| Formula | Space group | System | Method | Remark | Result |
|---|---|---|---|---|---|
| VMoN2 | P-6m2 | neutral vacant vanadium site (Va_V), supercell size: 32 atoms | LDA | - | N(E) within ~0.4 eV of E_F 0.478 states/eV per atom |
| TiGa3O6 | R3 | - | r2SCAN | doubtful | N(E) within ~0.4 eV of E_F 0.267 states/eV per atom; degree of spin polarisation around E_F 97.01 % |